| Crystal | Space group | Functional | Remark | Result |
|---|---|---|---|---|
| NaSr3Be3(BO3)3F4 | R3m | r²SCAN | - | B/G 2.60; longitudinal wave velocity 5.96 km/s; sound velocity vT (shear mode) 3.01 km/s; average elastic wave velocity vm 3.37 km/s; Debye temperature θD 443 K; minimal lattice thermal conductivity (k_min) 1.3 W/m·K |
| monoclinic PoCl | #12 | r2SCAN+rVV10 shifted to the HSE06 gap | - | computed excess of the optical onset over the energy gap 0.74 eV; absorption threshold for vertical transitions at α = 10 μm⁻¹ 2.19 eV; direct-transition absorption coefficient α(589 nm) 6.0 per μm; theoretical maximum power conversion efficiency of a 0.5 μm thick solar cell from direct absorption 18.1 % |
| orthorhombic thallium silver fluoride (Tl2AgF7) | #65 | r2SCAN shifted to the HSE06 gap | - | refractive index n along [100] at λ = 589 nm 1.68; refractive index n along [010] at λ = 589 nm 1.69; refractive index nc at 589 nm 1.65 |
| FeB-type titanium monosilicide | - | r²SCAN | - | absorption cross section per unit volume of a small sphere in water from 400 to 700 nm 15 μm²/μm³; absorption cross section per unit volume of a small sphere in water from 700 to 1350 nm 5.2 μm²/μm³ |
| monoclinic C2H4N8O2Zn | #15 | r2SCAN+rVV10 | - | electric field gradient Vzz at O -14.4 ×10²¹ V/m²; ηQ(O) 0.63; magnitude of e²qQ/h at the O site 8.90 MHz; highest pure quadrupole resonance frequency of oxygen 2.50 MHz |
| Sc2Mg3Pt4 | C2/m | r²SCAN | - | electronic DOS at the Fermi energy 0.30 per eV per atom |
| rhombohedral samarium cobalt boride (SmCo12B6) | #166 | r²SCAN | 4f levels left out | computed bandgap 0.00 eV |
| C12H24HgI2O6 | C2/m | HSE | - | computed bandgap 4.18 eV |